First-principles data

We ran ωB97M-V/SMD//B3LYP-D4 on the first transition state in the aqueous oxidation of the Ge-Si bond of Ge(OH)3-SiH3 (a cluster model of SiGe) by peracetic acid with HF (3 further explicit waters, etchant at 1 mol/L, its parts already together, multistep oxidation; at this point: Ge-F forms) and found that its Ge–Si(leaving group) Wiberg bond index is 0.92, its IAO atomic charge at the Ge centre is 1.30 e, its intrinsic atomic orbital (IAO) charge of the departing silicon is 0.46 e and its Wiberg bond order (WBO) of the forming germanium–fluorine bond is 0.15.
We ran ωB97M-V/SMD//B3LYP-D4 on the first transition state in the aqueous oxidation of the Ge-Si bond of Ge(OH)2-Si on an edge of a ten-atom cage cut from silicon and capped with H, as on a (100) face, with Si elsewhere (a cluster model of SiGe) by HO2⁻ (3 further explicit waters, etchant at 1 mol/L, multistep oxidation; at this point: Si-O forms) and found that its Ge–Si(leaving group) Wiberg bond index is 0.90, its IAO atomic charge at the Ge centre is 0.90 e and its intrinsic atomic orbital (IAO) charge of the departing silicon is 0.12 e.
When the second transition state in the aqueous cleavage of the Ge-Si bond of GeH2(OH)-SiH3 (a cluster model of SiGe) by OH⁻ with N(CH3)4⁺ (3 further explicit waters, etchant at 1 mol/L, its parts already together, associative path; at this point: Ge-Si breaks) is calculated with ωB97M-V/SMD//B3LYP-D4, the Ge–Si(leaving group) Wiberg bond index is 0.18, the IAO atomic charge at the Ge centre is 1.11 e and the intrinsic atomic orbital (IAO) charge of the departing silicon is -0.28 e.